Sc3NiCu2 (Cmmm, no. 65), (001)-plane biaxial strain: +3% / vdW-DF3-opt2 / density of states within about 0.2 eV of the Fermi energy 0.744 states/eV per atom
ZrTa5 (Cmmm, no. 65) / GGA-PBEsol / density of states within about 0.2 eV of the Fermi energy 1.487 states/eV per atom / isotropic shear modulus μ (Hill approximation) 55.66 GPa / aggregate Young's modulus Y (VRH) 151.4 GPa / ħω_p (directional average) 6.409 eV / ρ × λ (directional average) 5.662 10⁻¹⁶ Ω m² / isotropic Poisson ratio (VRH) 0.360
BaMnGa2Ge (P4/mmm, no. 123), (100)-plane biaxial strain: -1.2% / HSE06 hybrid DFT / density of states within about 0.2 eV of the Fermi energy 0.288 states/eV per atom / strain energy 4.407 meV/atom / half-trace of the in-plane stress tensor (compression negative) -3.005 GPa
MgRh2Zn (Fm-3m, no. 225) / DFT-LDA / density of states within about 0.2 eV of the Fermi energy 0.788 states/eV per atom / avg. Fermi velocity v_F 4.750 10⁵ m/s
Ge5C3 (Cm, no. 8), (001)-plane biaxial strain: +1% / GGA-PBEsol / density of states within about 0.2 eV of the Fermi energy 0.121 states/eV per atom
TiCoSi (P-62m, no. 189) / rev-vdW-DF2 / density of states within about 0.2 eV of the Fermi energy 0.704 states/eV per atom
Zr3W (Pm-3n, no. 223) / HSEsol+SOC / density of states within about 0.2 eV of the Fermi energy 1.200 states/eV per atom
Cu2PS4 (I-42m), +2.4% biaxial strain in the (001) plane / GGA-PBEsol / density of states within about 0.2 eV of the Fermi energy 0.899 states/eV per atom / strain energy 1.480 meV/atom / half-trace of the in-plane stress tensor (compression negative) 0.460 GPa
VTi2SiC4 (P3m1), on the lattice of WTi2SiC4 / GGA-PBEsol / density of states within about 0.2 eV of the Fermi energy 0.450 states/eV per atom
HfZr3Au2 (P4mm, no. 99) / vdW-DF-cx / density of states within about 0.2 eV of the Fermi energy 0.474 states/eV per atom
CaCuGa2Ge (I4mm, no. 107) / AM05 / density of states within about 0.2 eV of the Fermi energy 0.223 states/eV per atom
SrLa (P-6m2, no. 187) / MN15-L / density of states within about 0.2 eV of the Fermi energy 1.862 states/eV per atom / avg. Fermi velocity v_F 2.147 10⁵ m/s
AgSn4 (Ccce, no. 68) / r2SCAN+D3(BJ)+SOC / density of states within about 0.2 eV of the Fermi energy 0.439 states/eV per atom
Sc2AlGa (Fm-3m, no. 225) / WC / density of states within about 0.2 eV of the Fermi energy 0.430 states/eV per atom / avg. Fermi velocity v_F 3.109 10⁵ m/s
KAu2P2 (I4/mmm, no. 139) / rVV10 / density of states within about 0.2 eV of the Fermi energy 0.250 states/eV per atom
Zr4PtGe (I422) / r2SCAN+SOC / density of states within about 0.2 eV of the Fermi energy 0.989 states/eV per atom